## Ru(CH3NC(CH2)NCH3)(Me-amd) adsorbed on Ru(10-11), Me-amd: N,N'-dimethylacetamidinate
rev-vdW-DF2 results
remark: this method missed its lab check
formation energy relative to Ru(s), CH₄(g), NH₃(g) and H₂(g): 5.33 eV